DFT results

[PBE0-D3(BJ)/SMD//B3LYP-D4 with no outer waters] aqueous conversion of [NbO(C5H7O2)(OH)2(H2O)] (distorted octahedral, singlet, ligand bound by 2 carbonyl O) to [NbO(C5H7O2)(OH)2] (square pyramidal, singlet, ligand bound by 2 carbonyl O), balanced by liquid water; ligand, in any protonation state: acetylacetonate (remark: not checked against measurements): standard Gibbs energy difference (products − reactants) at 25 °C = 5.1 kJ/mol